{"compound": "In8P7As", "space_group": "R3m", "method": "PBEsol", "calculated smallest direct gap [eV]": 0.292}
{"compound": "LaScCu2O2Te2", "space_group": "P4mm", "system": "on the lattice of LaYCu2O2Te2", "method": "HSE06", "calculated smallest direct gap [eV]": 1.591}
{"compound": "Bi2Se3", "space_group": "R-3c", "method": "HSE06", "calculated smallest direct gap [eV]": 1.534, "experiment": "Bi2Se3 (tetradymite, R-3m): band gap 0.27 eV (298 K)"}
{"compound": "NaSrCO3F", "space_group": "P-6m2", "method": "PBEsol", "calculated smallest direct gap [eV]": 3.556}